Calculated properties

Compound & Case & Functional & Remark & Number of free electrons per dopant \\
\hline
InP (F-43m) at a substitutional Se doping level of 3.1×10²⁰ cm⁻³ (P-site dopant fraction x = 1.56%) & periodic impurity array (q = 0), undoped r2SCAN+rVV10 latt. params., w/o SOC & LAK on r2SCAN geometries & not checked against measurements & 1 \\